Calculated properties

r2SCAN on r2SCAN+rVV10 geometries predicts that a C atom (bonded to H, 2 C and Sc; C-C 1.41 Å, C-Sc 2.49 Å; one of 10 alike) of intact adsorbed ScCp3 on SiO2(101) (α-cristobalite, single SiOH: 4.9 nm⁻²) (coverage = 0.61/nm2) (remark: partly dissociated, with a bond stretched by over 18%) has a net Bader charge of the carbon atom in the ground state of -0.20 e, a net Bader charge of the core-ionized carbon atom, core-hole charge included of -1.30 e, a screening electrons gained by the adsorbate with the core hole (Bader count, which overstates charge transfer) of 0.06 and a range of initial-state C 1s core-level shifts among like atoms (max − min) of 0.24 eV.